formula, space group, system, method, remark, result
Hf2MoRu(110), P4/mmm, film thickness 4.6 Å, HSEsol, -, mean density of states in a window of roughly ±0.2 eV centred on EF 0.919 states/eV per atom
SrI2-type europium diiodide, -, "Va(I)^{×} center (3-fold site), 24-atom supercell", HSE, doubtful, calculated largest eigenvalue gap in the neighborhood of the Fermi level 2.146 eV
NbCu2, -, "(110) slab, parent-cubic {100} orientation, thickness of about 10 Å, with replacement of the outermost copper by ruthenium", HSE, -, electron work function 4.9 eV
La2YO3, P-3m1, "neutral Y vacancy, 24-atom cell", r²SCAN, -, mean density of states in a window of roughly ±0.4 eV centred on EF 0.364 states/eV per atom
BaMg2AgGa, I4mm, "Ga(Ag)^{×} center, 25-atom supercell", r²SCAN, -, average displacement of first-nearest-neighbor atoms away from the defect site -0.059 Å; largest atomic shift in the host crystal 0.071 Å
HfMnO4, P2/c, "Va(O)^{×} center (next to 1 Hf and 2 Mn), pure-element reservoirs, 24-atom supercell", r²SCAN, not the ground state, defect formation energy 3.6 eV
Zn3GeSb4, I-42m, "neutral Zn vacancy (site 1 of 2), 32-atom cell", r²SCAN, -, mean density of states in a window of roughly ±0.4 eV centred on EF 0.451 states/eV per atom
SrHOBr, P63mc, -, WC, -, lowest zone-center optical phonon frequency (negative if imaginary) 30.61 cm^-1
LiLaPtSn, F-43m, -, CAM-B3LYP, -, calculated largest eigenvalue gap in the neighborhood of the Fermi level 2.830 eV; calculated energy of the lowest unoccupied state relative to the highest occupied state 2.830 eV
Y8BiTe4Se3, R-3m, "Se(i)^{×} center, 32-atom supercell", GGA-PBEsol, -, mean density of states in a window of roughly ±0.4 eV centred on EF 0.421 states/eV per atom
Cu3VSe2S2, Cmm2, -, r²SCAN, -, calculated density 4.680 g/cm^3; mean nearest-neighbour distance 2.267 Å; cell length a 7.618 Å; cell length b 7.888 Å; length of lattice vector c 5.476 Å; mean nearest-neighbour (NN) distance of selenium for a coordination number of 4 2.395 Å
Ag2Co6CuIrAl6, I4mm, -, GGA-PBEsol, -, mean atomic volume 13 Å3/atom